{"compound": "ZrO2 in the tetragonal P42/nmc structure with Lu replacing 12.5% of the cations, charge-balanced by vacancies on 3.12% of the O sites", "system": "stress-free, one quasi-random Zr28Lu4O62 cell", "method": "DFT-HSE06", "remark": "not checked against measurements", "⟨ε∞⟩": 4.60}
{"compound": "gaseous Mo(CO)(PMe3)⁺", "system": "sextet, cation of: carbonyl(trimethylphosphine)molybdenum", "method": "B2GP-PLYP-D3(BJ)//ωB97X-D3(BJ)", "remark": "the doublet is spin-contaminated, so the true gap may differ much", "electronic spin-splitting energy, E(S = 1/2) − E(S = 5/2) [eV]": 0.58}
{"compound": "a 6-atom Co cluster on TiN(111), with a full layer of F in the places of the next N", "system": "lowest form found, unreacted with the surface", "method": "RPBE", "remark": "the same calculation in r2SCAN+rVV10 missed its lab check; a larger cell may hold a lower, longer shape; rests on an intact structure that is metastable against reacting with the surface; an idealized termination", "energy released per atom when isolated adatoms aggregate into the cluster (positive if exothermic) [eV]": 1.65, "energy cost of splitting off one atom as an isolated adatom [eV]": 3.07, "E/atom above the bulk metal [eV]": 1.95, "binding energy per atom relative to free atoms (positive = bound) [eV]": 2.40, "fragmentation energy, N → 4 + 2 atoms, both fragments adsorbed [eV]": 4.52, "fragmentation energy, N → 3 + 3 atoms, both fragments adsorbed [eV]": 5.02}
{"compound": "TiSi2", "space_group": "Fddd", "system": "Si-site Ta (Ta_Si), rich limits set by the pure elements or spontaneous vacancies, ignoring other compounds", "method": "RPBE on r2SCAN geometries", "remark": "not checked against measurements", "Ta impurity formation energy in the Ti-rich limit, referenced to bulk Ta [eV]": 0.71, "Ta impurity formation energy in the Si-rich limit, referenced to bulk Ta [eV]": 1.48}
{"compound": "Ir(acac)3/Al(CH3)3/H2 thermal ALD process for IrAl on Al/Ir-terminated IrAl(110)", "system": "doses: 10 Pa for 2 s then 100 Pa for 10 s then 100 Pa for 10 s, with 5 s purges, acac: acetylacetonate", "method": "a mean-field microkinetic model on r2SCAN+rVV10//rev-vdW-DF2 (worse than guessing on published processes)", "remark": "this model missed its lab check; the model has no sink for the precursor's carbon, so any that stays limits growth; no growth of IrAl, with solid Al4C3 favoured; that may be false, as this functional puts deposition too far uphill; not yet steady", "net GPC (Al, 300 °C) [atoms/nm²]": 0.56, "net GPC (Ir, 300 °C) [atoms/nm²]": 0.022}
{"compound": "bare, unpassivated (110) RuAl", "system": "Mg atom (bonded to 4 C, and to 2 Ru of the surface) of intact adsorbed MgCp2, coverage 1.00 per nm²", "method": "RPBE ΔSCF on r2SCAN+rVV10 geometries", "remark": "its lab check passed, but had no case like this; partly dissociated, with a bond stretched by over 18%; its calibration, in a metal, may not carry over; at best metastable, as a reacted form is lower", "binding energy Eb of the magnesium 2p3/2 level with respect to the Fermi energy after calibration to one experimental line [eV]": 50.19}
{"compound": "amorphous SiO2 film surface with an areal OH density of 4.1/nm²", "system": "reaction O-H* + HfCp2Me2 → O-Hf(C5H5)2Me* + CH4 (HfCp2Me2 = bis(cyclopentadienyl)dimethylhafnium) at a full inhibitor layer of butylphosphonic acid (bound by BuPO3H2 + OH* → PC4H10O3* + H2O; 3.4 per nm²), less one molecule per cell,, 1.45 nm² cell", "method": "r2SCAN+rVV10", "remark": "not checked against measurements; a higher saddle may lie on the way; one patch of a glass that a learned potential made; the slab has a lower form", "transition-state energy referenced to the reactants at infinite separation [eV]": 0.07, "ETS − EIS, with the adsorbed state as initial state (IS) [eV]": 0.87, "shift of the transition-state energy by the inhibitor, inhibited less uninhibited surface, each at its best site [eV]": 0.81}
{"compound": "gas-phase reaction CrO2Cl2 + HF → CrO2FCl + HCl", "method": "PBE0-D3(BJ)", "remark": "not checked against measurements; the barrier from the reactants' complex may be much higher", "enthalpy of activation at 298 K (one step, relative to separated reactants) [kJ/mol]": 69.7, "entropy of activation at 298 K and 1 bar (elementary step, from separated reactants) [J/(mol K)]": -142}
{"compound": "Lu3TlC", "space_group": "Pm-3m", "system": "r2SCAN structure", "method": "LAK + Boltzmann transport with a constant mean free path", "remark": "the same calculation in r2SCAN missed its lab check; its Fermi surface is small, so slight doping could change this greatly", "low-field ordinary Hall constant at 295 K (positive if hole-like) [×10⁻¹⁰ m³/C]": -151}
{"compound": "CaCu2Ge2", "space_group": "I4/mmm", "system": "r2SCAN structure", "method": "DFT-r2SCAN", "resistivity–mean free path product for transport along a, constant-λ approximation [×10⁻¹⁶ Ω m²]": 14.7, "c-axis ρ₀λ figure of merit in the constant-mean-free-path approximation [×10⁻¹⁶ Ω m²]": 9.64, "ρ×λ figure of merit (constant mean free path, from the isotropic average of the conductivity tensor) [×10⁻¹⁶ Ω m²]": 12.5}
{"compound": "reaction 3 Rh(CH2CHCH2)3(g) + 4 SiH3N(CH3)2(g) → Rh3Si4(s) + 9 CH3CHCH2(g) + 4 CH3NCH2(g) + 7/2 H2(g)", "method": "rev-vdW-DF2", "remark": "this method missed its lab check, putting depositions too far uphill", "E_elec(products) − E_elec(reactants) [eV]": -5.53, "free energy change of the reaction at 200 °C, 1 bar of each gas [eV]": -12.90, "free energy change of the reaction at 300 °C, 1 bar of each gas [eV]": -14.37, "free energy change of the reaction at 400 °C, 1 bar of each gas [eV]": -15.83}
{"compound": "clean (110) facet of W", "system": "reaction Mo(MeCp)(CO)2(NO) → O* + C8H7MoNO2* (Mo(MeCp)(CO)2(NO) = dicarbonyl(methylcyclopentadienyl)(nitrosyl)molybdenum) at a full inhibitor layer of bis(dimethylamino)dimethylsilane (bound by SiMe2(NMe2)2 → SiC4H12N* + C2H6N*; 1.3 per nm²), less one molecule per cell,, 1.48 nm² cell, gas at 10 Pa", "method": "transition-state theory on r2SCAN+rVV10", "remark": "not checked against measurements; an upper limit; with estimated vibrations", "log10 of the reaction probability at 250 °C": 0.0}
{"compound": "low-density a-InGaZnO4 model with ρ = 5.24 g·cm⁻³", "system": "O atom (bonded to 2 In and 2 Zn; 3.56 Å from the defect) at interstitial H (charge -1; as a hydroxyl; nearest metals Ga at 2.5 Å, In at 2.6 Å, In at 2.8 Å, In at 2.8 Å and In at 3.1 Å)", "method": "LAK on r2SCAN geometries", "remark": "such values missed their lab check; a learned potential made the glass; metals trap two of the electrons, and in HSE06 such forms are almost never as stable as charge +1", "oxygen-17 quadrupolar coupling C_Q [MHz]": 1.73}
{"compound": "CoP2", "space_group": "P21/c", "method": "RPBE//rev-vdW-DF2", "remark": "not checked against measurements", "ΔHf(298 K) from Co(s) and P(s, black), harmonic approximation [eV/atom]": -0.513}
{"compound": "bare Ru(0001)", "system": "reaction Ru(tmm)(CO)3 → C7H5O3Ru* + H* (by C-H scission; Ru(tmm)(CO)3 = tricarbonyl(trimethylenemethane)ruthenium) at a full inhibitor layer of methanethiol (bound by MeSH → CH3S* + ½ H2; 6.3 per nm²), 1.57 nm² cell, gas at 10 Pa", "method": "transition-state theory on rev-vdW-DF2//r2SCAN+rVV10", "remark": "not checked against measurements; an unconfirmed saddle; the inhibitors move aside, over an unknown barrier; with estimated vibrations", "log10 of the forward rate constant from the adsorbed state (s⁻¹) at 250 °C": -7.9}
{"compound": "Si28B24N54C8H10 model of amorphous SiBCN with 8 at.% hydrogen", "system": "reaction B-N + HF → B-F + H-N of one molecule with one B-N bond, lowest found in a search over such bonds", "method": "PBE0-D3(BJ) on r2SCAN+rVV10 geometries", "remark": "barely checked against measurements; the glass is a bond-switching model; this glass's gap and easiest reactions may be those of defects; probably about 0.2 eV too low, to judge by coupled cluster on molecules; the molecule may have easier ways to react; the attacked bond doesn't fully break", "ETS (vs. free gas + empty glass) [eV]": -0.48}